Calculated properties

DFT (r2SCAN) predicts that InCo4Ti3 (R-3m) has a permittivity at 633 nm (ε1) of 14 and a permittivity at 633 nm (ε2) of 29.
DFT (r2SCAN) gives CaRh2GaGe (I4mm) a states at the Fermi level per eV per atom of its element (Ca 3d) of 0.33, a states at the Fermi level per eV per atom of its element (Rh 4d) of 0.35, a states at the Fermi level per eV per atom of its element (Ga 4s) of 0.072, a states at the Fermi level per eV per atom of its element (Ga 4p) of 0.29, a states at the Fermi level per eV per atom of its element (Ge 4s) of 0.050 and a states at the Fermi level per eV per atom of its element (Ge 4p) of 0.34.
hybrid DFT (HSE06) predicts that BaSr2F8 (Cm) has a calculated least direct gap of 3.11 eV.
DFT (r2SCAN) predicts that In4PdLa (Cmcm) has a plasma frequency of 4.15 eV, a rms Fermi velocity of 6.92 ×10⁵ m/s, a resistivity times mean free path of 21.3 ×10⁻¹⁶ Ω m², a lowest plasma frequency of 3.39 eV, a highest plasma frequency of 4.74 eV and a resistivity times mean free path along best axis of 17.3 ×10⁻¹⁶ Ω m².
DFT (r2SCAN) gives Sn5Co6Sm3 (Immm) a bulk modulus of 92 GPa.
DFT (r2SCAN) predicts that CoHf4P (P4/mcc) has a nearest neighbours (Hf–Co) of 2.67 Å and a nearest neighbours (P–P) of 2.68 Å.
DFT (r2SCAN) predicts that Os4Al13 (C2/m) has an interband ε2 (0.5 eV) of 26, an interband ε2 (0.75 eV) of 17, an interband ε2 (1 eV) of 8.7, an interband ε2 (1.25 eV) of 7.5, an interband ε2 (1.5 eV) of 8.2 and an interband ε2 (2 eV) of 8.1.
hybrid DFT (HSE06) predicts that CuBi2SbS5 (Cmc2_1) has a calculated band gap of 1.24 eV.